[rigid-ion Morse (force field)] Mg2ZnO3 (magnesium zinc oxide) (No. 156), 33% unlike-species pairs, P3m1 ordering: energy relative to the P3m1 order with 17% unlike pairs = -0.165 meV/atom
[LDA] MgZnO2 (magnesium zinc oxide) (No. 156), 33% unlike-species pairs, P3m1 ordering: energy relative to the P3m1 order with 17% unlike pairs = -2.334 meV/atom
[PET-MAD-S 1.6+D3(BJ) (machine-learned potential)] Ga3PAs2 (No. 156), 33% unlike-species pairs, P3m1 ordering: energy relative to the P3m1 order with 17% unlike pairs = 1.360 meV/atom